DFT results

Formula & Space group & Case & Functional & Remark & Relative energy vs. P3m1 ordering [meV per atom] \\
\hline
Mo$_{2}$SSe$_{3}$ & P$\bar{3}$m1 & P-3m1 order with 5% unlike pairs & GFN1-xTB (tight binding) & doubtful: it relaxed to a cell whose proportions differ from the given one's by over 8% & 5.519 \\
TiZrHfN$_{3}$ & P$\bar{3}$m1 & P-3m1 order with 33% unlike pairs & DFT (PBE) & doubtful: it includes the strain energy of another functional's geometry & 1.014 \\